First-principles data

hydrogenated amorphous silicon carbonitride (SiCN:H) with 39% H (modelled as Si36N22C28H54), reaction Si-N + NH3 → Si-NH2 + H-N of one molecule with one Si-N bond, at one 1.72 Å bond picked as typical, with the attacked Si bonded to 2 N and 2 C, and the leaving N to 3 Si at angles of 113° and 121° to the bond, with the molecule beside it, before it reacts
functional: r2SCAN+rVV10
remark: the glass is a bond-switching model
Bader charge on the attacked Si atom: 2.95 e
Bader charge on the leaving N atom: -2.33 e
QTAIM charge of the molecule's N atom: -1.18 e
AIM charge on the hydrogen atom being transferred: 0.40 e

two-atom system of uncharged Pd and Pt in free space, ΔE = E<sub>pair</sub> − ΣE_atom, lowest electronic state identified
functional: scalar-relativistic CCSD(T)
remark: not checked against measurements; lacks spin-orbit coupling, which matters here
interaction energy at a separation of 1.1 Å: 166.4 eV
interaction energy at a separation of 1.2 Å: 106.0 eV
interaction energy at a separation of 1.3 Å: 67.35 eV
interaction energy at a separation of 1.4 Å: 42.38 eV
interaction energy at a separation of 1.5 Å: 26.15 eV
interaction energy at a separation of 1.6 Å: 15.64 eV

4H-SiC in P6<sub>3</sub>mc, C vacancy (VC), 4H polytype, charge -1, spin 1/2, on the quasi-cubic site of C, about Cs symmetry, nucleus: Si with 4 C at 1.88 to 1.90 Å, 3.11 Å from the atom with the most spin, mean of 2 alike
functional: r2SCAN on HSE06 geometries
remark: the isotropic part lacks core polarization
²⁹Si a<sub>iso</sub>: -28.1 MHz
A<sub>dip</sub>(²⁹Si) (A∥ = A<sub>iso</sub> + 2A_dip): -2.59 MHz

SiH<sub>2</sub> on O-precovered Ru(0001) (quarter monolayer, hcp hollows, 2×2 periodicity), molecular adsorbate, areal density 0.99 nm⁻²
functional: vdW-DF2
remark: not checked against measurements; a bond of the surface opens
adsorption energy (negative if bound): -3.24 eV

the gas-phase dissociation SiH2(CF3) → SiH2 + CF3
functional: PBE0-D3(BJ)//ωB97X-D3(BJ)
remark: not checked against measurements
BDE at 0 K: 2.69 eV

Cu(100), with half a layer of Cl in fourfold hollows (c(2×2)), reaction Cl* + BuSH → SBu* + HCl (BuSH = butanethiol), cell footprint 1.01 nm²
functional: r2SCAN+rVV10
ZPE correction to the transition-state energy, relative to the separated reactants: -0.02 eV

gaseous AsCl(NEt2), name: chloro(diethylamido)arsenic
functional: ωB97M-V//ωB97X-D3(BJ)
remark: not checked against measurements
adiabatic ionisation energy: 6.65 eV

a-InGaZnO (In:Ga:Zn = 2:1:2), O atom (neighbours Ga at 1.95 Å (which has 4 O), Zn at 2.09 Å (4 O), In at 2.13 Å (5 O), In at 2.28 Å (6 O); 2.47 Å from the defect) at an O vacancy (charge +2; the missing O was bonded to 3 In; nearest metals In at 2.2 Å, In at 2.9 Å, In at 3.0 Å, Zn at 3.1 Å and Ga at 3.6 Å)
functional: HSE06 on r2SCAN geometries
remark: such values missed their lab check; a learned potential made the glass
¹⁷O quadrupole coupling constant (C_Q): 2.60 MHz
η (EFG): 0.88

cleavage of a bond to H in SiH<sub>3</sub>N(C(CH<sub>3</sub>)(NCH<sub>3</sub>))(CH<sub>3</sub>)* forming SiH<sub>2</sub>N(C(CH<sub>3</sub>)(NCH<sub>3</sub>))(CH<sub>3</sub>)* and H* on δ-Ni<sub>2</sub>Si(100) with Ni termination (lattice constants b < a < c)
functional: harmonic transition-state theory on r2SCAN+rVV10//rev-vdW-DF2
remark: the same calculation in rev-vdW-DF2 missed its lab check on barriers; it probably has a faster way to split
log10 of the rate constant of the forward reaction in s⁻¹ at 200 °C: 13.0
log10 of the rate constant of the forward reaction in s⁻¹ at 300 °C: 13.1
log10 of the rate constant of the forward reaction in s⁻¹ at 400 °C: 13.1
log10 of the backward rate constant in site⁻¹ s⁻¹ at 300 °C and unit coverages: 9.4
log10 of the reactive sticking probability at 300 °C: 0.0

substitutional Zr on the Ti site at the 180° domain wall lying in the (100) plane of tetragonal PbTiO<sub>3</sub>, under SrTiO<sub>3</sub> epitaxial constraint on a and b, charge state 0, defect at (0.5, 0.5, 0.5) in paraelectric-cell coordinates, wall area per defect 145 Å², wall advancing as a flat plane
functional: r2SCAN+rVV10
remark: not checked against measurements
barrier to the wall stepping through the defect in the more favourable direction: 0.612 eV
barrier to the wall stepping through the defect in the less favorable direction: 0.613 eV
overall activation energy for the domain wall to cross the defect, easier direction: 0.835 eV
overall barrier to wall passage through the defect, higher-barrier direction: 0.835 eV
pristine-wall migration barrier for the same area of wall: 0.753 eV

a-SiO<sub>2</sub> (F coverage: 4.1 nm⁻²), reaction MoCl5 → MoCl4* + Cl* (opening one of the surface's Si-O bonds), 10 Pa gas pressure, 1.45 nm² cell
functional: transition-state theory on optB88-vdW//r2SCAN+rVV10
remark: r2SCAN+rVV10 missed its lab check on sticking probabilities; one patch of a glass that a learned potential made; the product can fall back, so it assumes a further step that takes 1 s; the slab has a lower form; with estimated vibrations
log₁₀ of the net reaction rate per surface site (s⁻¹) at 150 °C, side reactions ignored: -8.4
log₁₀ of the net reaction rate per surface site (s⁻¹) at 250 °C, side reactions ignored: -8.8
log₁₀ of the net reaction rate per surface site (s⁻¹) at 350 °C, side reactions ignored: -9.7
log₁₀ of the net reaction rate per surface site (s⁻¹) at 450 °C, side reactions ignored: -10.3

gaseous BF3(OMe2), name: (dimethyl ether)trifluoroboron
functional: ωB97M-V without VV10//ωB97X-D3(BJ)
remark: not checked against measurements
mean static electronic polarisability: 7.08 Å^3

gaseous GaMe2Et, name: ethyldimethylgallium
functional: r2SCAN-D4//ωB97X-D3(BJ)
remark: not checked against measurements; the ion is at best metastable
adiabatic electron affinity EA_ad: -0.02 eV
negative-ion vertical detachment energy: 0.74 eV

amorphous In-Ga-Zn oxide (In:Ga:Zn = 1:3:6), O atom (bonded to 1 Ga and 3 Zn at 1.83 to 2.25 Å), defect-free, quenched sample 1
functional: HSE06 on r2SCAN geometries
remark: such values missed their lab check; a learned potential made the glass
¹⁷O quadrupole coupling constant (C_Q): 2.80 MHz

gas-phase abstraction Ru(PhEt)(chd) + OH → Ru(cyclo[C(CH2CH2)CHCHCHCHCH])(chd) + H2O, PhEt: ethylbenzene, chd: 1,3-cyclohexadiene
functional: transition-state theory with Eckart tunneling on PW6B95-D3(BJ)//ωB97X-D3(BJ)
remark: not checked against measurements; overstated, as the saddle lies below the reactants
decadic logarithm of the reaction rate constant in cm³ per molecule per second at 100 °C in the high-pressure limit: -11.7
decadic logarithm of the reaction rate constant in cm³ per molecule per second at 200 °C in the high-pressure limit: -12.1
decadic logarithm of the reaction rate constant in cm³ per molecule per second at 300 °C in the high-pressure limit: -12.3
decadic logarithm of the reaction rate constant in cm³ per molecule per second at 400 °C in the high-pressure limit: -12.4

two-atom system of uncharged V and Rh in free space, ΔE = E<sub>pair</sub> − ΣE_atom, lowest electronic state identified
functional: scalar-relativistic ωB97M-V
remark: not checked against measurements
interaction energy at a separation of 0.6 Å: 970.7 eV
interaction energy at a separation of 0.7 Å: 533.7 eV
interaction energy at a separation of 0.8 Å: 299.6 eV
interaction energy at a separation of 0.9 Å: 174.0 eV
interaction energy at a separation of 1 Å: 103.2 eV
interaction energy at a separation of 1.1 Å: 60.77 eV

diamond cubic Si in Fd-3m, N on Si's site next to Sn on Si's site, charge 0, spin 1/2, about C3v symmetry, nucleus: N with 3 Si at 1.86 to 1.87 Å, part of the defect, 2.84 Å from the atom with the most spin
functional: PBEsol on HSE06 geometries
¹⁴N isotropic hyperfine coupling constant: 78.9 MHz
b(¹⁴N) in A∥ = a + 2b: 2.76 MHz
¹⁴N nuclear quadrupole coupling constant: -2.02 MHz
spin-up minus spin-down electron count in the atom's Voronoi cell: 0.105 electrons

titanium–ligand bond scission Ti(CH<sub>3</sub>C(CH<sub>3</sub>)O)* → Ti* + CH<sub>3</sub>C(CH<sub>3</sub>)O* on N/Ti-terminated TiN(100)
functional: rev-vdW-DF2
remark: this method missed its lab check
E<sub>a</sub> from the adsorbed reactant: 1.78 eV

bare C54-TiSi2(001), reaction [C6H5N]H* + Hf(NMe2)4 → [C6H5N]Hf(NMe2)3* + HNMe2 (Hf(NMe2)4 = tetrakis(dimethylamido)hafnium) at a full inhibitor layer of aniline (bound by aniline → C6H6N* + H*; 4.5 per nm²), less one molecule per cell,, 1.57 nm² cell
functional: optB88-vdW//r2SCAN+rVV10
remark: not checked against measurements; the slab has a lower form
activation barrier relative to the adsorbed state: 1.90 eV

wurtzite GaN in P63mc, F on N's site, charge +1, spin 1/2, about Cs symmetry, nucleus: N with 4 Ga at 1.94 to 1.95 Å, 1.95 Å from the atom with the most spin
functional: HSE06
remark: this charge is never the stable one
smallest-magnitude principal value of the ¹⁴N hyperfine tensor: 28.2 MHz
¹⁴N A-tensor eigenvalue of intermediate magnitude: 28.5 MHz
¹⁴N HFC tensor principal value of greatest magnitude: 38.1 MHz
core polarisation term of the ¹⁴N isotropic HFCC: -2.67 MHz

MoCl<sub>4</sub>(g) + 2 Si<sub>2</sub>H<sub>6</sub>(g) → MoSi<sub>2</sub>(s) + 2 SiCl<sub>2</sub>(g) + 6 H<sub>2</sub>(g)
functional: optB88-vdW//rev-vdW-DF2
remark: this method missed its lab check, putting depositions too far uphill
reaction energy (electronic): -1.34 eV
free energy change of the reaction at 200 °C, 1 bar of each gas: -4.17 eV
free energy change of the reaction at 300 °C, 1 bar of each gas: -4.70 eV
free energy change of the reaction at 400 °C, 1 bar of each gas: -5.23 eV

a-InGaZnO (In:Ga:Zn = 1:1:2), Ga atom (bonded to 4 O at 1.79 to 1.87 Å), pristine, quenched model 6
functional: HSE06 on r2SCAN geometries
remark: such values missed their lab check; a learned potential made the glass
⁷¹Ga NMR quadrupolar coupling parameter C_Q: -17.7 MHz

CoSi<sub>2</sub> in Fm-3m, interstitial Ni (Ni<sub>i</sub>) diffusion
functional: r²SCAN
remark: not checked against measurements
migration barrier in all three dimensions: 3.00 eV
highest saddle-point energy along the Ni diffusion path relative to bulk Ni: 2.14 eV

aqueous oxidation of the Si-H bond of Si(AsH2)(SiH3)(OH)-H (a cluster model of silicon with arsenic) by H2O2, 3 more waters included explicitly, 1 mol dm⁻³ etchant, oxidation proceeds stepwise
functional: r2SCAN-D4/SMD//B3LYP-D4
remark: this method missed its lab check; the change with temperature is unreliable
lg(k/s⁻¹) per bond from Eyring theory at 80 °C and c(etchant) = 1 mol/L: 0.9